Calculations on an O atom (neighbours Ga at 1.84 Å (which has 3 O), Ga at 1.95 Å (4 O), In at 2.20 Å (6 O); 2.4 Å from the defect) at an O vacancy holding one H (charge +1; as H on metal; the missing O was bonded to 1 In and 2 Ga; nearest metals Ga at 1.8 Å, Ga at 2.2 Å, In at 2.3 Å, In at 3.2 Å and Ga at 3.2 Å) in amorphous indium-gallium oxide (3:1 In:Ga) with HSE06 ΔSCF on r²SCAN geometries (remark: not checked against measurements; a learned potential made the glass; without the cell's charged background, about 0.2 eV higher per unit of positive charge) yield an O 1s chemical shift in binding energy, referenced to the average of all O sites in the defect-free film of 0.59 eV.
Calculations on the oxygen-oxygen pair (O(i)–O(i)) in α-Al2O3 (space group R-3c) (charge 0, atom: O with 4 Al at 1.80 to 2.12 Å and 1 O at 2.19 Å, 2.5 Å from the defect) with PBEsol ΔSCF on r²SCAN geometries (remark: such values missed their lab check) yield an O 1s binding energy shift with respect to the pristine bulk of -0.55 eV.
Calculations on an O atom (bonded to 1 Si at 1.62 Å and 2 Hf at 2.18 to 2.31 Å; 0.1 Å into the amorphous SiO2 from the SiO2/HfO2 interface nearest the channel's lower face) in a stack of HfO2/SiO2 on Si(001) (model 2) with HSE06 ΔSCF (remark: atoms' shifts narrowly missed their lab check; one small model of the interface) yield an O 1s core-electron binding-energy shift ΔE_b against the interior average of the amorphous SiO2 on the top face of the channel of -0.77 eV.
Calculations on an O atom (neighbours Zn at 2.02 Å (which has 5 O), Zn at 2.05 Å (5 O), In at 2.20 Å (6 O), In at 2.26 Å (5 O)) in amorphous indium-zinc oxide (1:5 In:Zn) (quenched structure 2, no defects) with HSE06 ΔSCF on r²SCAN geometries (remark: not checked against measurements; a learned potential made the glass) yield an O 1s chemical shift in binding energy, referenced to the average of all O sites in the defect-free film of -0.22 eV.
Calculations on an O atom (neighbours Ga at 1.85 Å (which has 4 O), Zn at 2.10 Å (4 O), In at 2.22 Å (5 O), In at 2.25 Å (5 O)) in low-density amorphous structure of InGaZnO4 at 5.24 grams per cubic centimetre (quenched structure 7, no defects) with HSE06 ΔSCF on r²SCAN geometries (remark: not checked against measurements; a learned potential made the glass) yield an O 1s chemical shift in binding energy, referenced to the average of all O sites in the defect-free film of -0.07 eV.
Calculations on an O atom (in C4H12NOSi; bonded to H and Si; accepting an H bond from O, donating an H bond to O) of the adsorbed product of the step O-SiH2(NEt2)* + N2O → O-SiH(NEt2)(OH)* + N2 (earlier: SiH2(NEt2)2 binds at O-H and loses NEt2 as HNEt2) on α-cristobalite SiO2(101) with 4.9 single silanols per nm² (coverage 0.61 per nm²) with HSE06 ΔSCF on r²SCAN+rVV10 geometries (remark: not checked against measurements; the product may have lower forms) yield an O 1s core-level shift with respect to N-bound O in gaseous N2O of -3.49 eV.
Calculations on an O atom (in O2S; bonded to S, and to Si of the surface) of reacted SO2 (inserted into a surface Si-Si bond) on hydrogen-passivated Si(100)-2×1 surface with a single H on every dimer atom (coverage 0.85 × 10¹⁴ cm⁻²) with r²SCAN ΔSCF on r²SCAN+rVV10 geometries (remark: not checked against measurements; other products may be lower) yield an O 1s core-level shift with respect to S-bound O in gaseous SO2 of -3.54 eV, an initial-state contribution to the oxygen 1s chemical shift from oxygen bonded to sulfur in SO2 vapour of -0.77 eV and a core-hole screening part of the O 1s CLS relative to O bonded to S in an isolated SO2 molecule of -2.77 eV.
With r²SCAN ΔSCF on r²SCAN+rVV10 geometries, we obtain for an O atom (in C9H21HfO3; bonded to C and Hf, and to Hf of the surface; one of 2 alike) of the adsorbed product of the step O-H* + Hf(OiPr)4 → O-Hf(OiPr)3* + iPrOH on hydroxyl-covered monoclinic HfO2(-111) with OH densities of 2.3 nm⁻² (terminal) and 2.3 nm⁻² (bridging) (coverage 0.76 × 10¹⁴ cm⁻²) (remark: not checked against measurements; the product may have lower forms) a core-level O 1s binding-energy shift (relative to O bonded to C and Hf in gaseous Hf(OiPr)4) of 0.22 eV, an initial-state part of the O 1s shift (relative to O bonded to C and Hf in gaseous Hf(OiPr)4) of 1.35 eV and a final-state (screening) part of the O 1s shift (relative to O bonded to C and Hf in gaseous Hf(OiPr)4) of -1.13 eV.
With r²SCAN ΔSCF, we obtain for a fluorine-for-oxygen substitution (F(O)) in cubic Y2O3 (charge -1, atom: O with 4 Y at 2.21 to 2.30 Å and 1 F at 2.56 Å, 2.6 Å from the defect) (remark: such values missed their lab check) an O 1s binding energy shift with respect to the pristine bulk of -0.51 eV, an initial-state contribution to the O 1s core-level shift relative to the perfect crystal of -0.50 eV and a final-state relaxation contribution to the O 1s BE shift from the perfect-lattice value of -0.01 eV.
With HSE06 ΔSCF, we obtain for an O atom (bonded to 3 Hf at 2.02 to 2.09 Å; 2.9 Å from the defect's centre; 3.2 Å into the monoclinic HfO2 from the interface) at an O vacancy with added 2 H (charge -2; 1.2 Å into the monoclinic HfO2 from the interface) in a stack of monoclinic-phase (001) HfO2 on top of a-SiO2 (remark: atoms' shifts narrowly missed their lab check; one small model of the interface) an O 1s core-level shift relative to the same atom in the defect-free structure of -0.62 eV.
Calculations on an O atom (neighbours Ga at 1.89 Å (which has 4 O), In at 2.14 Å (5 O), In at 2.15 Å (5 O); 2.33 Å from the defect) at an O vacancy holding one H (charge -1; as H on metal; the missing O was bonded to 1 In, 1 Ga and 1 Zn; nearest metals In at 2.2 Å, In at 2.6 Å, Ga at 3.3 Å, Zn at 3.6 Å and Ga at 3.8 Å) in amorphous phase of In-Ga-Zn-O with 2:1:1 cation stoichiometry with HSE06 ΔSCF on r²SCAN geometries (remark: not checked against measurements; a learned potential made the glass; it may ionize in a larger cell; metals trap two of the electrons, and in HSE06 such forms are almost never as stable as charge +1; includes a lasting rearrangement of the glass; without the cell's charged background, about 0.2 eV higher per unit of positive charge) yield an O 1s chemical shift in binding energy, referenced to the average of all O sites in the defect-free film of 0.28 eV.
With r²SCAN ΔSCF, we obtain for the O atom (of those within 4 Å) whose 1s level changes most at an O vacancy holding one H (charge +1) in amorphous phase of In-Ga-Zn-O with 1:3:2 cation stoichiometry (remark: not checked against measurements; a learned potential made the glass; without the cell's charged background, about 0.2 eV higher per unit of positive charge) a mean shift in O 1s core-electron binding energy (ΔCEBE) across 17 sites, measured from the oxygen average in the defect-free film of 0.40 eV, an O 1s binding energy minus its mean over O atoms in the defect-free film, lowest of 17 sites of -0.53 eV, an O 1s chemical shift with respect to the average O 1s binding energy in the defect-free film, highest of 17 sites of 1.13 eV, an O 1s XPS binding energy shift from the oxygen average of the defect-free film, mean of the 5 sites coordinated to 2 Ga and 1 Zn of 0.14 eV and a mean O 1s binding energy of the 3 sites bound to 3 Ga minus that of all O atoms in the defect-free film of 0.65 eV.
With HSE06 ΔSCF, we obtain for an O atom (bonded to 4 La at 2.31 to 2.96 Å; 5.3 Å into the amorphous La2O3 from the interface) in a stack of bilayer of a-La2O3 on top of a-SiO2 (remark: atoms' shifts narrowly missed their lab check; one small model of the interface) a core-level shift (CLS) of O 1s from its mean binding energy at interior sites of the amorphous La2O3 of -0.16 eV.
With r²SCAN ΔSCF on r²SCAN+rVV10 geometries, we obtain for an O atom (bonded to C, and to Al and Ru of the surface) of intact adsorbed EtCOOH on bare RuAl(110) (coverage 1.00 per nm²) (remark: not checked against measurements) a core-level O 1s binding-energy shift (relative to O bonded to C in gaseous EtCOOH, after adding the adsorbate-free surface's work function) of -1.95 eV, an initial-state part of the O 1s shift (relative to O bonded to C in gaseous EtCOOH, after adding the adsorbate-free surface's work function) of 1.97 eV and a final-state (screening) part of the O 1s shift (relative to O bonded to C in gaseous EtCOOH, after adding the adsorbate-free surface's work function) of -3.92 eV.
Calculations on an O atom (bonded to 2 Si at 1.61 Å with an angle of 152°; 5.7 Å into the amorphous SiO2 from the interface) in a stack of SiO2 on the Si3N4 substrate in model 2 with HSE06 ΔSCF (remark: atoms' shifts narrowly missed their lab check; one small model of the interface) yield a core-level shift (CLS) of O 1s from its mean binding energy at interior sites of the amorphous SiO2 of -0.14 eV.
Calculations on an O atom (bonded to 2 Si at 1.61 to 1.67 Å with an angle of 137°; 2.8 Å from the defect's centre; 0.7 Å into the amorphous SiO2 from the interface) at interstitial H (charge -1; 3.3 Å into the amorphous SiO2 from the interface) in a stack of SiO2-capped Si0.75Ge0.25(001) pseudomorphically strained to silicon with HSE06 ΔSCF (remark: atoms' shifts narrowly missed their lab check; one small model of the interface; the alloy is an ordered stand-in; a bond of the stack has broken) yield an O 1s binding energy shift relative to the average inside the defect-free amorphous SiO2 of -1.63 eV.